First-principles data

Calculations on MoNi3 (P63/mmc) with optB88-vdW yield a near-Fermi-level density of states (DOS, window half-width ≈ 0.2 eV) of 1.084 states/eV per atom and an energy difference ΔE with respect to the Pmmn phase of 59.61 meV/atom.
Calculations on V2WMn2 (R-3m) (at the lattice parameters of V2WMo2) with DFT (PBEsol) (remark: doubtful) yield a near-Fermi-level density of states (DOS, window half-width ≈ 0.2 eV) of 1.133 states/eV per atom, a spin polarization near the Fermi level of 47.19 % and a maximum spin magnetic moment on a single atom of 1.266 μB.
With revTPSS, we obtain for Ir2Cu3Al3 (P3m1) (+1.5% biaxial strain in the (0001) plane, other dimensions held) a near-Fermi-level density of states (DOS, window half-width ≈ 0.2 eV) of 0.318 states/eV per atom.
With DFT (PBEsol), we obtain for Fe5Cu3 (R-3m) a near-Fermi-level density of states (DOS, window half-width ≈ 0.2 eV) of 0.988 states/eV per atom, a maximum spin magnetic moment on a single atom of 2.480 μB, a spin-orbit-induced magnetic anisotropy energy (positive for an easy axis) of 0.246 meV/atom, a K_MCA (> 0 for an easy axis) of 3.522 MJ/m³ and an orbital moment m_orb of the most strongly magnetic element of 0.065 μB.
With r2SCAN+rVV10, we obtain for ordered CuS0.25Te0.75 (P4mm) (at the lattice parameters of Fe4STe3) a near-Fermi-level density of states (DOS, window half-width ≈ 0.2 eV) of 0.529 states/eV per atom.
Calculations on PtPd6Cu (P4/mmm) (at the lattice parameters of PtPd6Au) with DFT (r2SCAN) yield a near-Fermi-level density of states (DOS, window half-width ≈ 0.2 eV) of 1.729 states/eV per atom.
Calculations on FeNiAl2 (P4/mmm) with DFT (LDA) yield a near-Fermi-level density of states (DOS, window half-width ≈ 0.2 eV) of 0.541 states/eV per atom and an average vF of 3.243 10⁵ m/s.
Calculations on V4Re3 (R-3m) with SG4 yield a near-Fermi-level density of states (DOS, window half-width ≈ 0.2 eV) of 0.475 states/eV per atom.
With DFT (r2SCAN), we obtain for Rb2LiCdF6 (Fm-3m) (+1% (001) biaxial strain) a near-Fermi-level density of states (DOS, window half-width ≈ 0.2 eV) of 0.734 states/eV per atom, an E_strained − E_unstrained of 0.419 meV/atom and a mean in-plane stress (negative in compression) of 0.702 GPa.
With DFT (r2SCAN), we obtain for TaTiCo6 (I4mm) (remark: doubtful) a near-Fermi-level density of states (DOS, window half-width ≈ 0.2 eV) of 0.565 states/eV per atom, a spin polarization near the Fermi level of -56.85 % and a maximum spin magnetic moment on a single atom of 1.635 μB.
With DFT (PBEsol), we obtain for Cu6InGe (P4/mmm) a near-Fermi-level density of states (DOS, window half-width ≈ 0.2 eV) of 0.295 states/eV per atom.
With PBEsol+SOC, we obtain for LiFeI4 (P2/m) a near-Fermi-level density of states (DOS, window half-width ≈ 0.2 eV) of 0.916 states/eV per atom, a maximum spin magnetic moment on a single atom of 3.503 μB and a maximum absolute site-resolved orbital moment m_orb of 0.182 μB.
Calculations on PtB (Cmcm) (at the lattice parameters of NiB) with hybrid DFT (HSE06) yield a near-Fermi-level density of states (DOS, window half-width ≈ 0.2 eV) of 0.137 states/eV per atom.
Calculations on PtInSi (P4/nmm) (+1.5% uniaxial strain along [110]) with hybrid DFT (HSE06) yield a near-Fermi-level density of states (DOS, window half-width ≈ 0.2 eV) of 0.261 states/eV per atom.
Calculations on Ba2CaTaO6 (C2/m) (+0.5% (001) biaxial strain) with DFT (r2SCAN) yield a near-Fermi-level density of states (DOS, window half-width ≈ 0.2 eV) of 0.939 states/eV per atom, an E_strained − E_unstrained of 0.275 meV/atom and a mean in-plane stress (negative in compression) of 0.866 GPa.
Calculations on HfTi5Ga4 (P4/m) (on the lattice of HfTi5Si4) with mBEEF yield a near-Fermi-level density of states (DOS, window half-width ≈ 0.2 eV) of 1.170 states/eV per atom.